Simulation summary

* rubidium lithium tin chloride (RbLiSnCl₆) (space group #149), +0.8% biaxial strain in the (0001) plane: PBEsol atomic volume 29.8 Å3/atom
* barium copper arsenide (BaCuAs₂) (space group #63): HSE06 calculated energy gap 0.00 eV
* InGa4PAs4 (space group R3m): MGGAC calculated energy gap 1.36 eV
* tantalum niobium carbide (Ta₂NbC₃) (space group #38): HSE06 atomic volume 11.4 Å3/atom
* SrOCl (space group #12): rVV10 B0 42 GPa
* ordered Rb₀.₅Na₀.₂₅Li₀.₂₅Br (space group #99): r²SCAN electron effective mass 0.39 m₀
* niobium selenide (NbSe₂) (space group #12): HSE06+D3(BJ) calculated energy gap 0.00 eV; vs measured: NbSe2 (2H, P63/mmc): band gap 0 eV (a metal, no gap)
* Mg2Hg2Se3Te (space group R3m), -1% biaxial strain in the (11-20) plane: MACE-MPA-0 (machine-learned potential) (remark: without LO-TO splitting) highest Γ-point phonon frequency 291 cm^-1
* intermetallic SrZrPd₂ (space group #123), -0.5% biaxial strain in the (001) plane: PET-OMAD-S (machine-learned potential) lowest zone-centre optic mode frequency (negative when imaginary) 68.13 cm^-1
* intermetallic V₆AlSn (space group #38): r²SCAN DOS within ~0.2 eV of EF 0.780 states/eV per atom
* YAgS2 (space group P212121): PET-OMat-S (machine-learned potential) G_VRH 26.09 GPa, VRH-averaged elastic modulus E 68.71 GPa, polycrystalline Poisson's ratio ν (Hill average) 0.317, polycrystalline P-wave velocity 4.475 km/s, vt (polycrystal) 2.318 km/s, θD from elastic constants 274.4 K
* ordered TiPdCuIn₀.₅Al₀.₅ (space group #115): PBEsol calculated energy gap 0.00 eV
* ordered In₀.₅Al₀.₅P₀.₇₅As₀.₂₅ (space group #160): PBEsol atomic volume 23.4 Å3/atom
* Ca₂Co₄B₄ON (space group #65), -1.2% uniaxial strain along [100]: PBEsol (remark: without LO-TO splitting) highest Γ-point phonon frequency 1199 cm^-1
* ordered Ba₀.₂₅Ca₀.₇₅Ge₂ (space group #155): rev-vdW-DF2 (remark: doubtful: it includes the strain energy of another functional's geometry) formation enthalpy -0.43 eV atom⁻¹
* CeNI (space group #129): r²SCAN+rVV10 (remark: doubtful) electron effective mass 6.53 m₀